DFT results

isolated neutral Ru–W diatomic system, lowest electronic state found, classical scattering by the repulsive part of the potential, by centre-of-mass energy | scalar-relativistic ωB97M-V (remark: not checked against measurements) | transport cross-section σ_tr at E = 100 eV 4.67 Å² | transport cross-section σ_tr at E = 300 eV 3.21 Å² | transport cross-section σ_tr at E = 1000 eV 1.93 Å² | transport cross-section σ_tr at E = 3000 eV 1.09 Å²
an isolated pair of neutral Al and Rb atoms, lowest electronic state found, classical scattering by the repulsive part of the potential, by centre-of-mass energy | scalar-relativistic LDA (remark: not checked against measurements) | transport cross-section σ_tr at E = 100 eV 3.86 Å² | transport cross-section σ_tr at E = 300 eV 2.10 Å² | transport cross-section σ_tr at E = 1000 eV 1.01 Å² | transport cross-section σ_tr at E = 3000 eV 0.464 Å²
isolated In⁰–In⁰ atom pair, lowest electronic state found, classical scattering by the repulsive part of the potential, by centre-of-mass energy | scalar-relativistic r2SCAN (remark: not checked against measurements) | transport cross-section σ_tr at E = 100 eV 5.44 Å² | transport cross-section σ_tr at E = 300 eV 3.57 Å² | transport cross-section σ_tr at E = 1000 eV 1.99 Å² | transport cross-section σ_tr at E = 3000 eV 1.09 Å²
isolated neutral F–Kr diatomic system, lowest electronic state found, classical scattering by the repulsive part of the potential, by centre-of-mass energy | scalar-relativistic MP2 (remark: not checked against measurements) | transport cross-section σ_tr at E = 100 eV 2.70 Å² | transport cross-section σ_tr at E = 300 eV 1.64 Å² | transport cross-section σ_tr at E = 1000 eV 0.794 Å² | transport cross-section σ_tr at E = 3000 eV 0.355 Å²
isolated neutral Nb–Cd diatomic system, lowest electronic state found, classical scattering by the repulsive part of the potential, by centre-of-mass energy | scalar-relativistic Hartree-Fock (remark: not checked against measurements) | transport cross-section σ_tr at E = 100 eV 5.15 Å² | transport cross-section σ_tr at E = 300 eV 3.20 Å² | transport cross-section σ_tr at E = 1000 eV 1.83 Å² | transport cross-section σ_tr at E = 3000 eV 0.985 Å²
isolated neutral Rh–I diatomic system, lowest electronic state found, classical scattering by the repulsive part of the potential, by centre-of-mass energy | scalar-relativistic LDA (remark: not checked against measurements) | transport cross-section σ_tr at E = 100 eV 5.28 Å² | transport cross-section σ_tr at E = 300 eV 3.49 Å² | transport cross-section σ_tr at E = 1000 eV 1.96 Å² | transport cross-section σ_tr at E = 3000 eV 1.07 Å²
isolated neutral F–Cr diatomic system, lowest electronic state found, classical scattering by the repulsive part of the potential, by centre-of-mass energy | scalar-relativistic PBE0 (remark: not checked against measurements) | transport cross-section σ_tr at E = 100 eV 2.18 Å² | transport cross-section σ_tr at E = 300 eV 1.24 Å² | transport cross-section σ_tr at E = 1000 eV 0.618 Å² | transport cross-section σ_tr at E = 3000 eV 0.266 Å²
isolated neutral Y–Hg diatomic system, lowest electronic state found, classical scattering by the repulsive part of the potential, by centre-of-mass energy | scalar-relativistic CCSD(T) (remark: not checked against measurements; less sure, as one determinant describes the pair poorly) | transport cross-section σ_tr at E = 100 eV 5.46 Å²
isolated neutral Te–Os diatomic system, lowest electronic state found, classical scattering by the repulsive part of the potential, by centre-of-mass energy | scalar-relativistic Hartree-Fock (remark: not checked against measurements) | transport cross-section σ_tr at E = 100 eV 5.87 Å² | transport cross-section σ_tr at E = 300 eV 3.80 Å² | transport cross-section σ_tr at E = 1000 eV 2.17 Å² | transport cross-section σ_tr at E = 3000 eV 1.22 Å²
an isolated pair of neutral Si and Ca atoms, lowest electronic state found, classical scattering by the repulsive part of the potential, by centre-of-mass energy | scalar-relativistic LDA (remark: not checked against measurements) | transport cross-section σ_tr at E = 100 eV 3.29 Å² | transport cross-section σ_tr at E = 300 eV 1.83 Å² | transport cross-section σ_tr at E = 1000 eV 0.786 Å² | transport cross-section σ_tr at E = 3000 eV 0.342 Å²
an isolated pair of neutral Sb and Ba atoms, lowest electronic state found, classical scattering by the repulsive part of the potential, by centre-of-mass energy | scalar-relativistic MP2 (remark: not checked against measurements) | transport cross-section σ_tr at E = 100 eV 6.35 Å² | transport cross-section σ_tr at E = 300 eV 3.92 Å² | transport cross-section σ_tr at E = 1000 eV 2.17 Å² | transport cross-section σ_tr at E = 3000 eV 1.14 Å²
an isolated pair of neutral K and Ni atoms, lowest electronic state found, classical scattering by the repulsive part of the potential, by centre-of-mass energy | scalar-relativistic r2SCAN (remark: not checked against measurements) | transport cross-section σ_tr at E = 100 eV 3.02 Å² | transport cross-section σ_tr at E = 300 eV 1.82 Å² | transport cross-section σ_tr at E = 1000 eV 0.987 Å² | transport cross-section σ_tr at E = 3000 eV 0.480 Å²
isolated Tl⁰–Tl⁰ atom pair, lowest electronic state found, classical scattering by the repulsive part of the potential, by centre-of-mass energy | scalar-relativistic CCSD(T) (remark: not checked against measurements) | transport cross-section σ_tr at E = 100 eV 6.33 Å² | transport cross-section σ_tr at E = 300 eV 4.24 Å²
isolated neutral W–Hg diatomic system, lowest electronic state found, classical scattering by the repulsive part of the potential, by centre-of-mass energy | scalar-relativistic MP2 (remark: not checked against measurements; less sure, as one determinant describes the pair poorly) | transport cross-section σ_tr at E = 100 eV 5.73 Å² | transport cross-section σ_tr at E = 300 eV 3.76 Å²
isolated neutral O–V diatomic system, lowest electronic state found, classical scattering by the repulsive part of the potential, by centre-of-mass energy | scalar-relativistic CCSD(T) (remark: not checked against measurements) | transport cross-section σ_tr at E = 100 eV 1.96 Å² | transport cross-section σ_tr at E = 300 eV 1.18 Å² | transport cross-section σ_tr at E = 1000 eV 0.576 Å² | transport cross-section σ_tr at E = 3000 eV 0.238 Å²
isolated neutral Kr–Sn diatomic system, lowest electronic state found, classical scattering by the repulsive part of the potential, by centre-of-mass energy | scalar-relativistic PBE0 (remark: not checked against measurements) | transport cross-section σ_tr at E = 100 eV 5.23 Å² | transport cross-section σ_tr at E = 300 eV 3.21 Å² | transport cross-section σ_tr at E = 1000 eV 1.79 Å² | transport cross-section σ_tr at E = 3000 eV 0.931 Å²
an isolated pair of neutral N and Ga atoms, lowest electronic state found, classical scattering by the repulsive part of the potential, by centre-of-mass energy | scalar-relativistic LDA (remark: not checked against measurements) | transport cross-section σ_tr at E = 100 eV 2.16 Å² | transport cross-section σ_tr at E = 300 eV 1.22 Å² | transport cross-section σ_tr at E = 1000 eV 0.588 Å² | transport cross-section σ_tr at E = 3000 eV 0.257 Å²
isolated neutral S–I diatomic system, lowest electronic state found, classical scattering by the repulsive part of the potential, by centre-of-mass energy | scalar-relativistic ωB97M-V (remark: not checked against measurements) | transport cross-section σ_tr at E = 100 eV 4.61 Å² | transport cross-section σ_tr at E = 300 eV 2.72 Å² | transport cross-section σ_tr at E = 1000 eV 1.36 Å² | transport cross-section σ_tr at E = 3000 eV 0.650 Å²
isolated neutral Be–Cs diatomic system, lowest electronic state found, classical scattering by the repulsive part of the potential, by centre-of-mass energy | scalar-relativistic Hartree-Fock (remark: not checked against measurements) | transport cross-section σ_tr at E = 100 eV 2.99 Å² | transport cross-section σ_tr at E = 300 eV 1.52 Å² | transport cross-section σ_tr at E = 1000 eV 0.651 Å² | transport cross-section σ_tr at E = 3000 eV 0.262 Å²
isolated neutral Rb–Lu diatomic system, lowest electronic state found, classical scattering by the repulsive part of the potential, by centre-of-mass energy | scalar-relativistic ωB97M-V (remark: not checked against measurements) | transport cross-section σ_tr at E = 100 eV 5.17 Å² | transport cross-section σ_tr at E = 300 eV 3.21 Å² | transport cross-section σ_tr at E = 1000 eV 1.78 Å² | transport cross-section σ_tr at E = 3000 eV 0.989 Å²
isolated neutral C–Hg diatomic system, lowest electronic state found, classical scattering by the repulsive part of the potential, by centre-of-mass energy | scalar-relativistic r2SCAN (remark: not checked against measurements) | transport cross-section σ_tr at E = 100 eV 2.84 Å² | transport cross-section σ_tr at E = 300 eV 1.70 Å² | transport cross-section σ_tr at E = 1000 eV 0.856 Å² | transport cross-section σ_tr at E = 3000 eV 0.397 Å²
isolated neutral V–Re diatomic system, lowest electronic state found, classical scattering by the repulsive part of the potential, by centre-of-mass energy | scalar-relativistic ωB97M-V (remark: not checked against measurements) | transport cross-section σ_tr at E = 100 eV 3.83 Å² | transport cross-section σ_tr at E = 300 eV 2.57 Å² | transport cross-section σ_tr at E = 1000 eV 1.51 Å² | transport cross-section σ_tr at E = 3000 eV 0.821 Å²
isolated neutral Cu–Zr diatomic system, lowest electronic state found, classical scattering by the repulsive part of the potential, by centre-of-mass energy | scalar-relativistic PBE0 (remark: not checked against measurements) | transport cross-section σ_tr at E = 100 eV 3.83 Å² | transport cross-section σ_tr at E = 300 eV 2.42 Å² | transport cross-section σ_tr at E = 1000 eV 1.38 Å² | transport cross-section σ_tr at E = 3000 eV 0.733 Å²
isolated neutral Mg–Ge diatomic system, lowest electronic state found, classical scattering by the repulsive part of the potential, by centre-of-mass energy | scalar-relativistic CCSD(T) (remark: not checked against measurements) | transport cross-section σ_tr at E = 100 eV 3.02 Å² | transport cross-section σ_tr at E = 300 eV 1.76 Å² | transport cross-section σ_tr at E = 1000 eV 0.863 Å² | transport cross-section σ_tr at E = 3000 eV 0.395 Å²
an isolated pair of neutral Re and Pt atoms, lowest electronic state found, classical scattering by the repulsive part of the potential, by centre-of-mass energy | scalar-relativistic r2SCAN (remark: not checked against measurements) | transport cross-section σ_tr at E = 100 eV 5.30 Å² | transport cross-section σ_tr at E = 300 eV 3.63 Å² | transport cross-section σ_tr at E = 1000 eV 2.21 Å² | transport cross-section σ_tr at E = 3000 eV 1.31 Å²
isolated neutral B–Bi diatomic system, lowest electronic state found, classical scattering by the repulsive part of the potential, by centre-of-mass energy | scalar-relativistic ωB97M-V (remark: not checked against measurements) | transport cross-section σ_tr at E = 100 eV 2.93 Å² | transport cross-section σ_tr at E = 300 eV 1.68 Å² | transport cross-section σ_tr at E = 1000 eV 0.813 Å² | transport cross-section σ_tr at E = 3000 eV 0.366 Å²
an isolated pair of neutral Zn and Pd atoms, lowest electronic state found, classical scattering by the repulsive part of the potential, by centre-of-mass energy | scalar-relativistic r2SCAN (remark: not checked against measurements) | transport cross-section σ_tr at E = 100 eV 4.25 Å² | transport cross-section σ_tr at E = 300 eV 2.68 Å² | transport cross-section σ_tr at E = 1000 eV 1.46 Å² | transport cross-section σ_tr at E = 3000 eV 0.792 Å²
isolated neutral Na–Ta diatomic system, lowest electronic state found, classical scattering by the repulsive part of the potential, by centre-of-mass energy | scalar-relativistic PBE0 (remark: not checked against measurements) | transport cross-section σ_tr at E = 100 eV 3.60 Å² | transport cross-section σ_tr at E = 300 eV 2.08 Å² | transport cross-section σ_tr at E = 1000 eV 1.08 Å² | transport cross-section σ_tr at E = 3000 eV 0.541 Å²
isolated neutral Al–Sb diatomic system, lowest electronic state found, classical scattering by the repulsive part of the potential, by centre-of-mass energy | scalar-relativistic CCSD(T) (remark: not checked against measurements) | transport cross-section σ_tr at E = 100 eV 3.87 Å² | transport cross-section σ_tr at E = 300 eV 2.33 Å² | transport cross-section σ_tr at E = 1000 eV 1.20 Å²
isolated neutral Ar–Zn diatomic system, lowest electronic state found, classical scattering by the repulsive part of the potential, by centre-of-mass energy | scalar-relativistic CCSD(T) (remark: not checked against measurements) | transport cross-section σ_tr at E = 100 eV 3.38 Å² | transport cross-section σ_tr at E = 300 eV 1.93 Å² | transport cross-section σ_tr at E = 1000 eV 1.01 Å² | transport cross-section σ_tr at E = 3000 eV 0.488 Å²
isolated neutral Na–P diatomic system, lowest electronic state found, classical scattering by the repulsive part of the potential, by centre-of-mass energy | scalar-relativistic PBE0 (remark: not checked against measurements) | transport cross-section σ_tr at E = 100 eV 2.40 Å² | transport cross-section σ_tr at E = 300 eV 1.34 Å² | transport cross-section σ_tr at E = 1000 eV 0.592 Å² | transport cross-section σ_tr at E = 3000 eV 0.234 Å²
isolated neutral Nb–Tc diatomic system, lowest electronic state found, classical scattering by the repulsive part of the potential, by centre-of-mass energy | scalar-relativistic r2SCAN (remark: not checked against measurements) | transport cross-section σ_tr at E = 100 eV 4.32 Å² | transport cross-section σ_tr at E = 300 eV 2.96 Å² | transport cross-section σ_tr at E = 1000 eV 1.74 Å² | transport cross-section σ_tr at E = 3000 eV 0.917 Å²